formula & symmetry & system & theory & remark & result \\
\hline
tetragonal (P42/nmc) Hf0.5Zr0.5O2 with Ba on 6.25% of the cation sites and compensating vacancies on 3.12% of the O sites & - & stress-free, one quasi-random Hf15Zr15Ba2O62 cell & r²SCAN & the same calculation in r2SCAN+rVV10 missed its lab check; the tetragonal cell is distorted, and is tetragonal only on average; linear only in small fields & average low-frequency dielectric constant at constant strain 30.4; lowest eigenvalue of the clamped static dielectric tensor 24.6; intermediate principal value of the clamped static dielectric tensor 30.1; largest principal static ε_r at constant strain 36.7 \\
free-standing HfO2 slab (parent phase: polar orthorhombic Pca21, orientation: (101), cation layers: 8) & - & polar axis c, in-plane lattice relaxed, with areas as cut, with 1 × (OH⁻ added on the positive face and H⁺ added on the negative face) per 36 Å² cell & r2SCAN+rVV10 & not checked against measurements & ⟨d_bond⟩ in cation layer 1 from the P+ face 2.061 angstrom; ⟨d_bond⟩ in cation layer 2 from the P+ face 2.155 angstrom; ⟨d_bond⟩ in cation layer 3 from the P+ face 2.136 angstrom; ⟨d_bond⟩ in cation layer 4 from the P+ face 2.126 angstrom; ⟨d_bond⟩ in cation layer 5 from the P+ face 2.126 angstrom; ⟨d_bond⟩ in cation layer 6 from the P+ face 2.124 angstrom \\
a-SiOCN (11 at.% H, Si40O40N18C10H14 supercell) & - & one N2 molecule, at one cell's bottleneck, in a ring of 9 Si, 2 C, 4 N and 3 O atoms, centred 1.93 Å from the nearest atom of the undisturbed glass, closest contact N to H 2.42 Å & rev-vdW-DF2 on r2SCAN+rVV10 geometries & not checked against measurements; the glass is a bond-switching model; for the intact gas, which may also react with the glass & overall permeation barrier along the optimal minimum-energy path (MEP) through the glass, referenced to the isolated gas species 1.21 eV; percolation barrier for diffusion through the glass, measured from the deepest site 1.55 eV \\
w-aluminum nitride & - & substitutional P impurity at the Al site, charge +1, spin 1/2, about Cs symmetry, nucleus: N with 1 P at 1.75 Å and 3 Al at 1.93 to 1.98 Å, 1.75 Å from the atom with the most spin, mean of 2 alike & r2SCAN on HSE06 geometries & this charge is never the stable one; in a test radical the isotropic part was over 25% off the all-electron value & a_iso(¹⁴N) 58.9 MHz; ¹⁴N anisotropic hyperfine constant b (A∥ = a + 2b) 4.58 MHz \\
clean TiN(100) surface & - & reaction BuNH2 → C4H10N* + H* (by C-H scission, with the H going to the surface's N; BuNH2 = butylamine), 1.16 nm² of surface per supercell & r2SCAN+rVV10 & this method missed its lab check on barriers & activation energy from the adsorbed state 1.36 eV; apparent activation energy relative to the separated reactants 0.02 eV \\
amorphous SiO2 with 4.1 F per nm² & - & surface F atom (bonded to Si, and to Al of the adsorbate; 0.5 Å below the adsorbate-free surface's top heavy atom) beside reacted AlMe3 (split into C2H6Al (on F and O) and CH3 (on Si)), coverage 0.69 per nm² & r2SCAN+rVV10 & one small patch, and a learned potential made the glass; the surface is metastable, as it has a lower form; other products may be lower & internuclear distance of the fluorine-silicon bond 1.61 angstrom; distance from surface F to the bonded Al atom of the adsorbate 2.09 angstrom \\
chlorine substituting for oxygen in amorphous InGaZnO4 generated with a cooling rate of 3 K/ps & - & O site, original bond lengths Zn–O 2.02 Å, In–O 2.07 Å, Zn–O 2.10 Å, In–O 2.12 Å, E_F at the CBM, referenced to ½Cl2 and ½O2 & HSE06 (relaxed in HSE06) & a learned potential made the glass; not checked against measurements; one site in one model; includes a lasting rearrangement of the glass & energy of formation for charge state +1 1.74 eV \\
bulk solid CoCl2 & R-3m & etch reaction CoCl2(s) + 2 HBr(g) → CoBr2(g) + 2 HCl(g) & RPBE//r2SCAN+rVV10 & only r2SCAN+rVV10 has a lab check's verdict & overall reaction energy per atom removed 0.48 eV \\
pair of neutral Fe and Co atoms in vacuum & - & energetically most favorable electronic state identified & scalar-relativistic r2SCAN & - & energy of the HOMO with the atoms 1.2 Å apart -3.82 eV; energy of the HOMO with the atoms 1.3 Å apart -3.08 eV; energy of the HOMO with the atoms 1.4 Å apart -3.85 eV; energy of the HOMO with the atoms 1.5 Å apart -3.81 eV; energy of the HOMO with the atoms 1.6 Å apart -3.91 eV; energy of the HOMO with the atoms 1.8 Å apart -3.25 eV \\
amorphous Al2O3 surface with an OH density of 7.2 nm⁻² & - & reaction [C3H7O]* + Mo(CO)6 → [C3H7O]Mo(CO)5* + CO at a full inhibitor layer of isopropanol (bound by iPrOH + OH* → C3H7O* + H2O; 3.6 per nm²), lateral cell area 1.11 nm², under 10 Pa of gas & transition-state theory on HSE06-D3(BJ)//r2SCAN+rVV10 & not checked against measurements; one patch of a glass that a learned potential made; the slab has a lower form; with estimated vibrations & Arrhenius activation energy referenced to the adsorbed state at 250 °C 1.79 eV; log10(k/s⁻¹) from the adsorbed state at 250 °C -5.0; decadic logarithm of the reverse reaction rate constant, k in s⁻¹, at 250 °C 10.3; log10 γ (γ = reaction probability per collision) at 250 °C -17.9 \\
Si3N4 (silicon nitride) & P63/m & β-Si3N4 prototype, balanced biaxial tensile strain in (11-20), Poisson relaxation allowed along the normal & r²SCAN & past the first instability in r2SCAN & bond distance r_Si–N (bond with the largest elongation, ε_biaxial = 18%) 2.039 angstrom; bond distance r_Si–N (bond with the largest elongation, ε_biaxial = 20%) 2.081 angstrom; bond distance r_Si–N (bond with the largest elongation, ε_biaxial = 20.5%) 2.091 angstrom \\
amorphous Ga-Zn oxide (Ga:Zn = 1:2) & - & O atom (bonded to 1 Ga and 2 Zn; 3.62 Å from the defect) at an O vacancy (charge +2; the missing O was bonded to 4 Zn; nearest metals Zn at 2.2 Å, Zn at 2.6 Å, Zn at 3.0 Å, Ga at 3.1 Å and Zn at 3.2 Å) & LAK on r2SCAN geometries & such values missed their lab check; a learned potential made the glass & C_Q(¹⁷O) 4.10 MHz \\
Au on Se's site in free-standing monolayer 2H-MoSe2 & - & - & HSE & - & most stable charge state for E_F at midgap 0.00 e; most positive stable charge state 1 e; lowest stable charge state -1 e \\
amorphous TiO2 surface with an OH density of 4.1 nm⁻² & - & reaction [C6H5N]H* + Hf(NMe2)4 → [C6H5N]Hf(NMe2)3* + HNMe2 (Hf(NMe2)4 = tetrakis(dimethylamido)hafnium) at a full inhibitor layer of aniline (bound by aniline + OH* → C6H6N* + H2O; 2.7 per nm²), less one molecule per cell,, 1.46 nm² of surface per supercell & r2SCAN+rVV10 & one patch of a glass that a learned potential made & min of the two reacting H-N distances at the TS 1.26 angstrom; longer of the two reacting H-N distances at the TS 1.34 angstrom; min of the two reacting Hf-N distances at the TS 2.14 angstrom; longer of the two reacting Hf-N distances at the TS 3.82 angstrom \\
process e⁻ + Rh(NO) → Rh⁻ + NO (DEA, gas phase) & - & - & r2SCAN-D4//ωB97X-D3(BJ) & not checked against measurements; an atom's spin-orbit lowering may be too small & thermodynamic threshold energy at 0 K 1.94 eV \\
the reaction MoCl4* → MoCl3* + Cl* on Mo(110) precovered with 8.0 Cl per nm² & - & 1.12 nm² cell & RPBE//rev-vdW-DF2 & the barrier may be far too high, as the path may not begin at the reactant's lowest pose & ΔE_TS relative to the clean surface (gas-phase reference for both) 6.16 eV \\
hydroxylated rutile SnO2(110), with 4.7 terminal OH and 4.7 bridging OH per nm², after adsorbing 1.6 HF per nm² & - & removal of one surface atom as H2O(g), periodic surface cell, 1.29 nm² in area & HSE06//r2SCAN+rVV10 & not checked against measurements; an upper bound; sensitive to the slab's thickness & lowest removal energy found among the sites, with any ligands supplied by the surface 0.69 eV \\
OH⁻-mediated cleavage of the P-O bond of PH(O)(OCH2CH3)-OCH2CH3 in water & - & 3 additional explicit water molecules, 1 M etchant, associative mechanism & PBE0-D3(BJ)/SMD//B3LYP-D4 & this method missed its lab check & Δ‡G at 25 °C (greatest increase from the reactants or any preceding local minimum) 70.9 kJ/mol; log10 of the Eyring rate constant per bond (s⁻¹) at 25 °C and 1 M etchant 0.4 \\
LuPdIn & P-62m & - & r2SCAN + SOC + Boltzmann transport & the same calculation in r2SCAN missed its lab check & electron mean free path λ along a at 295 K, from the ρλ product and the phonon-limited resistivity 4.09 nm; c-axis electron mean free path at 295 K, ρλ/ρ_ph 3.53 nm; λ_e along a (current-weighted, T = 295 K) 5.38 nm; electron mean free path along [001], weighted by contribution to the current, at 295 K 4.16 nm \\
dissociation of adsorbed HCl into Cl* and H* on Rh(111) at a Cl precoverage of 4.0 nm⁻² & - & slab area 1.01 × 10⁻¹⁴ cm² per cell & harmonic transition-state theory on RPBE//rev-vdW-DF2 & any barrier to entering the layer is left out; the saddle is mainly another motion than the bond's breaking & log₁₀ of the reaction probability per gas-surface collision at 300 °C, without blocking by the layer -4.7 \\
single Sr atom inserted into an amorphous SiN:H network with 20 at.% H & - & total cell charge +2, mean over cells of the lowest-energy site & r²SCAN & the glass is a bond-switching model; the guest binds to a flaw of the glass in some cells & net atomic charge of Sr from Bader analysis 1.62 e; total spin magnetic moment 0 μB \\
C2H6/Ge(100)-(2×1)-H (one H bonded to each dimer atom) & - & molecular adsorption, coverage 0.78 nm⁻² & r2SCAN+rVV10 & - & energy cost of deforming the surface to its adsorbed geometry 0.00 eV; adsorbate distortion energy 0.00 eV; interaction energy between the distorted adsorbate and distorted surface -0.19 eV; nonlocal correlation contribution to the adsorption energy (dispersion) -0.15 eV \\
gaseous Al(C5Me5)Me & - & name: methyl(pentamethylcyclopentadienyl)aluminium & ωB97M-V//ωB97X-D3(BJ) & - & weight of Al-centered 3s orbitals in the vertical-ionization hole orbital 36 %; weight of Al-centered 3p orbitals in the vertical-ionization hole orbital 28 %; weight of C-centered 2p orbitals in the vertical-ionization hole orbital 23 %; weight of C-centered 2s orbitals in the vertical-ionization hole orbital 5 %; proportion of the orbital losing an electron on vertical ionization that is not described by the free atoms' occupied shells 5 %; r.m.s. radius of the orbital that loses an electron on vertical ionisation 2.1 angstrom \\
perovskite CaTiO3:Al,F (1 Al_Ti + 1 F_O per 8 f.u.) & - & relaxed to zero stress, lowest-energy configuration sampled, SG P1 & GGA-PBEsol & not checked against measurements & theoretical band gap E_g 2.4 eV \\
Ag & Fm-3m & In on Ag's site & RPBE & the same calculation in PBEsol missed its lab check & trace of the relaxation volume tensor 4.3 Å^3; dE_f/dε for biaxial strain in the (111) plane, tension positive -23 meV/%; strain derivative of the defect formation energy under uniaxial tension along [100] -3 meV/% \\
initially clean InP(110) with 6.1 adsorbed HCl molecules per nm² & - & periodic surface cell, 1.47 nm² in area & RPBE//r2SCAN+rVV10 & a rebuilt layer, which a real surface needn't reach; r2SCAN+rVV10 missed its lab check on level shifts & shift of the vacuum level from the unmodified surface, relative to the potential deep in the slab 0.89 eV \\
N solute at the Σ7(321)[-111] STGB of fcc Ir & - & solute coverage of one atom per 0.83 nm² & r²SCAN & this method missed its lab check & E_seg at the most stable segregation site, relative to an interstitial site in bulk Ir (negative if bound) -1.08 eV \\
amorphous In-Ga-Zn oxide (In:Ga:Zn = 1:1:4) & - & O atom (bonded to 1 In, 1 Ga and 1 Zn; 2.85 Å from the defect) at an O vacancy holding two H (charge 0; as two H on metals; the missing O was bonded to 1 In and 3 Zn; nearest metals Zn at 1.9 Å, Zn at 2.1 Å, Zn at 2.3 Å, In at 2.6 Å and Zn at 3.1 Å) & r²SCAN & such values missed their lab check; a learned potential made the glass & C_Q(¹⁷O) 4.23 MHz; quadrupolar asymmetry parameter η_Q 0.42 \\
β-Ga2O3 (C2/m) with substitutional La_Ga at a concentration of 1.6×10²¹ cm⁻³ (4.17% of Ga sites) & - & dopants: neutral and periodic, site neighbors: 6 O, lattice: undoped r2SCAN, site symmetry: m, SOC: off & LAK on r2SCAN geometries & not checked against measurements & Ω_cell × rms electron–dopant matrix element M_kk′ for k and k′ 0.67 Å⁻¹ apart at 1.21 eV from the band edge 44 eV Å³ \\
Cu adatom on free-standing monolayer 2H-MoS2 & - & - & r2SCAN+rVV10 & not checked against measurements & zero-charge defect formation energy, bulk fcc copper reservoir 2.34 eV \\
the aqueous cleavage of the Ga-Sb bond of GaCl2(H2O)-SbH2 (a cluster model of GaSb) by HCl & - & 3 further explicit waters, etchant at 1 mol/L, its parts already together, a path on which the metal first binds the new group & ωB97M-V/SMD//B3LYP-D4 & this method missed its lab check; includes the metal's uptake of water; the metal may hold too few waters & Gibbs free energy of the product complex relative to the separated reactants at 25 °C -18.5 kJ/mol \\
the aqueous cleavage of the Si-C bond of SiF3-CH3 (a cluster model of a low-k organosilicate) by OH⁻ & - & 2 further explicit waters, etchant at 1 mol/L, associative path & ωB97M-V/SMD//B3LYP-D4 & this method missed its lab check & Gibbs free energy of the reactant complex relative to the separated reactants at 25 °C 31.8 kJ/mol; Gibbs free energy of the first transition state (Si-O bond formation and H transfer) relative to the separated reactants at 25 °C 34.8 kJ/mol; free energy ΔG of the reaction intermediate referenced to infinitely separated reactants (adduct, 25 °C) -58.1 kJ/mol; Gibbs energy of the second transition state relative to the separated reactants (Si-O forms, Si-C breaks and H transfer, 25 °C) 83.6 kJ/mol; Gibbs free energy of the product complex relative to the separated reactants at 25 °C -158.4 kJ/mol \\